[ωB97M-V/SMD//B3LYP-D4 with no outer waters] aqueous conversion of [Fe(C3H4N2)(OH)(H2O)4]⁺ (octahedral, quintet, ligand bound by 1 ring N, protonated at ring N) to [Fe(C3H4N2)(OH)(H2O)2]⁺ (tetrahedral, quintet, ligand bound by 1 ring N, protonated at ring N), balanced by liquid water; ligand, in any protonation state: imidazole (remark: not checked against measurements): standard Gibbs energy difference (products − reactants) at 25 °C = 0.9 kJ/mol
[B2GP-PLYP-D3(BJ)//ωB97X-D3(BJ)] gas-phase dissociation GaCl3(NHMe2) → GaCl3 + HNMe2 (remark: not checked against measurements): dissociation energy at 0 K = 1.69 eV
[binary-encounter-Bethe (BEB) theory on Hartree-Fock orbitals with an ωB97M-V threshold] gaseous SiOCl, name: chlorooxosilicon (remark: not checked against measurements): electron energy at which the ionization cross section peaks = 76 eV
[ωB97M-V/SMD//B3LYP-D4] aqueous cleavage of the Sn-O bond of Sn(OH)3-OSi(OH)3 (a cluster model of a silicate of Sn) by acid hydrolysis with H3O⁺, 3 further explicit waters, etchant at 1 mol/L, hydrolysis (remark: this method missed its lab check; the metal has fewer neighbors than in many solids, so may react far more easily than its film; the metal may hold too few waters; ωB97M-V's barriers on metals are below measured ones; forms with a further bridge, which can be much lower, were left out): ΔG‡ at 25 °C (maximum rise in G from the reactants or any prior minimum) = 45.2 kJ/mol, log10 of the per-bond transition state theory rate in s⁻¹ at 25 °C in 1 M etchant = 4.9
[CCSD(T)//PBE0-D3(BJ)] gas-phase reaction ScF → Sc + F (remark: not checked against measurements; a ground state's spin is unsure; the program warned about an electronic state): bond-breaking enthalpy at 298 K = 603.2 kJ/mol
[HSE] gallium dangling bond back-bonded to three nitrogen atoms near the interface of Si3N4 on polar Al0.25Ga0.75N faces, 0.6 Å into the Al0.25Ga0.75N from interface 1, the metal face, (0001), of Al0.25Ga0.75N against Si3N4, total charge 0, reaction: among the atoms of Ga• + HF, a step that breaks Al-H and N-H and forms H-H (remark: one path at one site in one model; a carrier stays in the bands, so the reacting atoms have another charge; not checked against measurements): reaction energy (negative = exothermic) = 0.89 eV
[r²SCAN+rVV10] amorphous SiCN:H with a hydrogen content of 39 at.% (simulation cell Si36N22C28H54), one CH4 molecule, at one cell's lowest site, centred 2.88 Å from the nearest atom of the undisturbed glass, closest contact H to H 2.37 Å, at rest (remark: the glass is a bond-switching model): highest harmonic vibrational wavenumber of the guest in the rigid glass = 3120 1/cm, 2nd highest harmonic normal-mode frequency of the gas species with the glass network fixed = 3110 1/cm, harmonic vibrational frequency of the guest's 3rd highest mode with the glass atoms frozen = 3100 1/cm, 4th highest guest harmonic frequency in the frozen-host approximation = 2980 1/cm, 5th highest guest harmonic frequency in the frozen-host approximation = 1550 1/cm, 6th highest guest harmonic frequency in the frozen-host approximation = 1540 1/cm
[r²SCAN-D4//ωB97X-D3(BJ)] gaseous CS, name: carbon monosulfide (remark: not checked against measurements): EA (adiabatic) = 0.32 eV, negative-ion vertical detachment energy = 0.44 eV
[r²SCAN+rVV10] rutile TiO2 with 2 Er for Ti and 1 O vacancy in 16 formula units, lowest arrangement found, stress-free, space group P1 (remark: not checked against measurements; the rutile cell can't hold a distortion that may lower it; 4f levels left out): O character of the VBM = 0.98, Ti contribution to the conduction band minimum = 0.93, O contribution to the conduction band minimum = 0.07
[r²SCAN+rVV10//rev-vdW-DF2] CuAl (001) surface [#12], outer planes as cut: Al/Cu/Cu/Al2Cu at depths of 0.0/1.2/1.3/2.6 Å, axes: 12.1 × 4.1 × 6.9 Å (remark: not checked against measurements): surface formation energy (at mid-range chemical potentials) = 2.20 J/m²
[ωB97M-V//ωB97X-D3(BJ)] polar dissociation of an isolated HfOCl molecule to HfO⁺ and Cl⁻ by electron impact (remark: not checked against measurements): 0 K thermochemical threshold energy = 8.57 eV
[r²SCAN-D4//ωB97X-D3(BJ)] gas-phase dissociative ionization e⁻ + SeH(NEtMe) → SeH⁺ + NEtMe + 2 e⁻ (remark: not checked against measurements): 0 K thermochemical threshold energy = 11.62 eV
[GGA-PBEsol] perovskite SrTiO3, (001) film at -3% biaxial strain, space group I4cm, pseudocubic axes a ≤ b, single domain at 0 K and fixed strain (remark: the same calculation in r2SCAN+rVV10 missed its lab check; the cell is polar, so this may be a frozen ferroelectric's response; omits the quantum motion that keeps real SrTiO3 non-polar): out-of-plane ε_r between E = −1 and +1 MV/cm = 36.8, field-induced polarization perpendicular to the film at 1 MV/cm, for the stiffer field polarity = 2.98 μC/cm², out-of-plane energy storage density at 1 MV/cm (stiffer polarity) = 1.47 J/cm³
[transition-state theory on HSE06-D3(BJ)//r²SCAN+rVV10] amorphous Si2N2O surface terminated with 1.7 NH2, 3.4 OH and 3.4 NH groups per nm², GeCl4 adsorbed, 1.18 nm² cell, gas at 10 Pa (remark: not checked against measurements; includes a surface proton's move; one patch of a glass that a learned potential made; the slab has a lower form): log10(θ) at adsorption-desorption equilibrium for the intact molecule, 250 °C, reactions ignored = -6.6
[scalar-relativistic CCSD(T)] an isolated pair of neutral C and Au atoms, lowest electronic state found, relative to the separate atoms (remark: not checked against measurements): interaction potential at an internuclear distance of 0.5 Å = 748.8 eV, interaction potential at an internuclear distance of 0.6 Å = 420.8 eV, interaction potential at an internuclear distance of 0.7 Å = 238.1 eV, interaction potential at an internuclear distance of 0.8 Å = 136.3 eV, interaction potential at an internuclear distance of 0.9 Å = 79.03 eV, interaction potential at an internuclear distance of 1 Å = 46.02 eV
[ωB97M-V//ωB97X-D3(BJ)] gas-phase negative-ion formation process TiI + e⁻ → I + Ti⁻ (remark: not checked against measurements; includes a large, rough spin-orbit shift): 0 K thermochemical threshold energy = 2.79 eV
[r²SCAN+rVV10] GeAsSe [#52], fluorine at the selenium position (F_Se): nearest-neighbour distance d_NN of F (neighbour: Ge), charge +1 = 1.93 angstrom, F off-site displacement, q = +1 = 0.80 angstrom, nearest-neighbour distance d_NN of F (neighbour: Ge), charge 0 = 1.84 angstrom, F off-site displacement, q = 0 = 0.81 angstrom, nearest-neighbour distance d_NN of F (neighbour: Ge), charge -1 = 1.86 angstrom, F off-site displacement, q = -1 = 1.06 angstrom
[PBEsol + transition-state theory with r²SCAN vibrations] diplatinum silicide [#139], silicon self-interstitial (Si_i) (remark: the same calculation in r2SCAN missed its lab check on diffusion in compounds; a lower path may exist): log10(D_defect,c / cm² s⁻¹) at 300 °C = -14.5
[r²SCAN] amorphous In2O3 (a-In2O3), In atom (bonded to 5 O; 3.10 Å from the defect) at interstitial H (charge +1; as a hydroxyl; nearest metals In at 2.6 Å, In at 2.6 Å, In at 2.6 Å, In at 3.1 Å and In at 3.5 Å) (remark: not checked against measurements; a learned potential made the glass; without the cell's charged background, about 0.2 eV higher per unit of positive charge; with the core hole its sign may differ): initial-state indium 1s core-electron binding energy minus its mean value in the film without defects = 0.16 eV, In 1s binding energy shift without final-state effects, relative to the same atom in the absence of the defect = 0.01 eV
[rev-vdW-DF2] Ir(MeCp)(cod) adsorbed on Ir(111) precovered with 5.6 NH per nm², 1.61 nm² cell, cod: 1,5-cyclooctadiene (remark: the layer has a lower arrangement that the search missed; the search may have missed a lower arrangement of the layer): length of the longest Ir-C bond within the adsorbed species = 2.30 angstrom, largest C-C bond length inside the adsorbate = 1.54 angstrom
[HISS] w-aluminum nitride, nickel at the aluminum position (Ni_Al), net spin 2 μB at charge -1 and 1 μB at charge -2 (remark: such values missed their lab check): energy released on relaxing charge state -1 from the equilibrium geometry of charge state -2 to its own = 0.73 eV, Huang–Rhys factor for lattice relaxation after the charge-state change -2 → -1, evaluated in charge state -1 = 11, effective phonon energy ħΩ in charge state -1, along the -1/-2 configuration coordinate = 59 meV, energy released on relaxing charge state -2 from the equilibrium geometry of charge state -1 to its own = 0.68 eV, Huang–Rhys factor for lattice relaxation after the charge-state change -1 → -2, evaluated in charge state -2 = 11, effective phonon energy ħΩ in charge state -2, along the -1/-2 configuration coordinate = 54 meV
[r²SCAN+rVV10] BCl3 adsorbed on α-quartz SiO2(0001) with 9.7 geminal silanols per nm², coverage 0.70 per nm², intact (remark: this method missed its lab check): E_ads (negative for stable adsorption) = -0.70 eV
[CCSD(T)//ωB97X-D3(BJ)] dissociative electron attachment to gas-phase Se(SiH3) giving Se⁻ + SiH3 (remark: not checked against measurements): 0 K thermochemical threshold energy = 1.13 eV
[r²SCAN+rVV10 with HSE06 band edges] γ-InSe [R3m], O on Se's site, on the 3a site with 3 In neighbours at a mean 2.65 Å, in the growth that favours it most, with chemical potentials relative to the elements of -3.19 eV for O and -1.31 eV for Se (remark: the defect may not keep this charge in a larger cell; not checked against measurements): E_form at the VBM (q = -1) = 2.72 eV